With PBEsol, we obtain for a slab model of the (101) surface of Sc<sub>5</sub>Cu<sub>4</sub>Al (approximately 13 Å thick, {510} in cubic notation) a lattice parameter along the a axis of 3.221 Å, a unit-cell parameter b of 16.71 Å, a mean nearest-neighbor separation of 2.709 Å and a vertical distance between the top and bottom atoms of 11.75 Å.
With r2SCAN, we obtain for a substitutional tungsten impurity at the antimony site in Li<sub>3</sub>SbS<sub>4</sub> (space group I-42m, #121) (substitution level 1/8) a lattice parameter along the a axis of 5.647 Å, a cell parameter along the c axis of 10.91 Å, an average distance from the dopant site to its 4 nearest neighbors of 2.239 Å and a volume change per atom of -0.231 %.
Calculations on a substitutional manganese impurity at the molybdenum site in MoAl<sub>5</sub> (space group C2/c, #15) (substitution level 1/6) with r2SCAN yield a lattice parameter along the a axis of 8.467 Å, a unit-cell parameter b of 4.887 Å, a cell parameter along the c axis of 9.197 Å, an average distance from the dopant site to its 12 nearest neighbors of 2.757 Å and a volume change per atom of -0.413 %.
With HSE06, we obtain for a substitutional arsenic impurity at the nitrogen site (site 2 of 3) in Zn<sub>3</sub>MoN<sub>4</sub> (space group Pmn2<sub>1</sub>, #31) (substitution level 1/16) a lattice parameter along the a axis of 6.604 Å, a unit-cell parameter b of 5.680 Å, a cell parameter along the c axis of 5.406 Å, an average distance from the dopant site to its 4 nearest neighbors of 2.351 Å and a volume change per atom of 3.966 %.
As measured, YbFe2 (Fd-3m) has a = 7.239 Å (MgCu2 type (C15)). Calculations on C15 YbFe2 (space group Fd-3m) with PBEsol yield a lattice parameter along the a axis of 7.016 Å.
Calculations on PtPd<sub>3</sub>Bi<sub>8</sub> (space group R-3, #148) with r2SCAN yield a lattice parameter along the a axis of 9.541 Å and a cell parameter along the c axis of 11.82 Å.
Calculations on LaBiRu<sub>2</sub>O<sub>6</sub> (space group R3, #146) with r2SCAN yield a lattice parameter along the a axis of 5.715 Å and a cell parameter along the c axis of 13.09 Å.
Calculations on Li<sub>2</sub>RaGeSe<sub>4</sub> (space group I-42m, #121) with HSE06 yield a lattice parameter along the a axis of 7.031 Å, a cell parameter along the c axis of 8.657 Å, a crystallographic density D<sub>x</sub> of 4.877 g/cc, a mean nearest-neighbor separation of 2.561 Å and a minimum distance between any two atoms of 2.357 Å.
Calculations on a substitutional arsenic impurity at the antimony site in EuMg<sub>2</sub>Sb<sub>2</sub> (space group P-3m1, #164) (dopant: As, 25%) with PBEsol yield a lattice parameter along the a axis of 4.595 Å, a cell parameter along the c axis of 7.403 Å, an average distance from the dopant site to its 7 nearest neighbors of 2.912 Å and a volume change per atom of -4.462 %.
Calculations on a substitutional magnesium impurity at the scandium site (site 1 of 3) in Sc<sub>6</sub>GaN<sub>7</sub> (space group I4/mmm, #139) (dopant: Mg, 16.7%) with r2SCAN yield a lattice parameter along the a axis of 3.154 Å, a cell parameter along the c axis of 31.00 Å, an average distance from the dopant site to its 6 nearest neighbors of 2.213 Å and a volume change per atom of -1.159 %.
With PBEsol, we obtain for TiMnCo<sub>4</sub> (space group F-43m, #216) a lattice parameter along the a axis of 6.540 Å.
With r2SCAN, we obtain for a substitutional oxygen impurity at the nitrogen site in Zr<sub>4</sub>BN<sub>2</sub> (space group Cmcm, #63) (substitution level 1/12) a lattice parameter along the a axis of 3.325 Å, a unit-cell parameter b of 10.73 Å, a cell parameter along the c axis of 11.17 Å, an average distance from the dopant site to its 6 nearest neighbors of 2.317 Å and a volume change per atom of -0.116 %.
With r2SCAN, we obtain for a substitutional sulfur impurity at the nitrogen site in Ta<sub>2</sub>CN (space group Cmc2<sub>1</sub>, #36) (substitution level 1/8) a lattice parameter along the a axis of 5.795 Å, a unit-cell parameter b of 6.023 Å, a cell parameter along the c axis of 5.221 Å, an average distance from the dopant site to its 6 nearest neighbors of 2.381 Å and a volume change per atom of 2.644 %.
Calculations on As substituting for Bi in Ca4BiTe2Br (space group I4/mmm) (1 in 5) with HSE06 yield a lattice parameter along the a axis of 6.308 Å, a cell parameter along the c axis of 12.89 Å, an average distance from the dopant site to its 6 nearest neighbors of 2.983 Å and a volume change per atom of -1.188 %.
Calculations on In<sub>4</sub>GaP<sub>2</sub>As<sub>3</sub> (space group P1, #1) with r2SCAN yield a lattice parameter along the a axis of 4.189 Å, a unit-cell parameter b of 5.926 Å and a cell parameter along the c axis of 11.13 Å.
Calculations on a slab model of the (100) surface of SrMgAg<sub>5</sub> (around 7 Å in thickness) with PBEsol yield a lattice parameter along the a axis of 5.421 Å, a unit-cell parameter b of 7.183 Å, a mean nearest-neighbor separation of 2.798 Å and a vertical distance between the top and bottom atoms of 6.125 Å.